Calculations on the rubidium scandium plutonium selenide Rb2ScPuSe4 (space group P2/m, No. 10) with r²SCAN+rVV10 yield an electron density of states mass of 8.0 m_e, an effective density of conduction states at 300 K of 5.7e+20 per cm³, a distance to the next conduction band of its spin of 0.14 eV, a distance to the conduction bottom of the other spin of 0.42 eV, a hole mass of 0.59 m_e and a hole density of states mass of 0.55 m_e.
With r²SCAN, we obtain for SrGe2O3S2 (space group P2_1/c, No. 14) an electron density of states mass of 0.39 m_e, an effective density of conduction states at 300 K of 6.1e+18 per cm³, a distance to the next conduction band of 1.02 eV, a hole mass of 5.5 m_e, a hole density of states mass of 7.4 m_e and an effective density of valence states at 300 K of 5.1e+20 per cm³.
Calculations on PrLaGeCl2 (space group P3m1, No. 156) with r²SCAN+rVV10 yield an electron density of states mass of 0.98 m_e, an effective density of conduction states at 300 K of 2.4e+19 per cm³, a distance to the next conduction band of 1.84 eV, a hole mass of 1.3 m_e, a hole density of states mass of 3.1 m_e and an effective density of valence states at 300 K of 1.3e+20 per cm³.
Calculations on the francium chloride FrCl4 (space group P1, No. 1) with r²SCAN+rVV10 yield an electron density of states mass of 5.9 m_e, an effective density of conduction states at 300 K of 3.6e+20 per cm³, a distance to the next conduction band of 0.23 eV, a hole mass of 1.2 m_e, a hole density of states mass of 7.3 m_e and an effective density of valence states at 300 K of 5e+20 per cm³.
Calculations on the barium lanthanum uranium sulfide Ba2LaUS6 (space group P2_1/c, No. 14) with r²SCAN+rVV10 yield an electron density of states mass of 6.9 m_e, an effective density of conduction states at 300 K of 4.6e+20 per cm³, a distance to the next conduction band of its spin of 0.00 eV, a hole density of states mass of 25 m_e, an effective density of valence states at 300 K of 3.2e+21 per cm³ and a distance to the next valence band of its spin of 0.00 eV.
Calculations on PbHf3O8 (space group P2) with r²SCAN yield an electron density of states mass of 1.6 m_e, an effective density of conduction states at 300 K of 5.3e+19 per cm³, a distance to the next conduction band of 2.72 eV, a hole mass of 4.2 m_e, a hole density of states mass of 8.2 m_e and an effective density of valence states at 300 K of 5.9e+20 per cm³.
Calculations on ClF3 (space group Pnma) with r²SCAN+rVV10 yield an electron density of states mass of 12 m_e, an effective density of conduction states at 300 K of 1e+21 per cm³, a distance to the next conduction band of 0.00 eV, a hole mass of 6.0 m_e, a hole density of states mass of 12 m_e and an effective density of valence states at 300 K of 1.1e+21 per cm³.
With r²SCAN, we obtain for the lithium protactinium oxide Li7PaO6 (space group P1, No. 1) an electron density of states mass of 30 m_e, an effective density of conduction states at 300 K of 4e+21 per cm³, a distance to the next conduction band of 0.45 eV, a hole mass of 2.5 m_e, a hole density of states mass of 3.6 m_e and an effective density of valence states at 300 K of 1.7e+20 per cm³.